First-principles data

When a Zn vacancy with added H near the interface of amorphous Al2O3 on ZnO(11-20) (2.3 Å into the ZnO from interface 1) is calculated with r2SCAN meta-GGA (remark: one site in one model; the same calculation in HSE06 missed its lab check), the transition level above valence band of ZnO (0/-1) is 0.28 eV.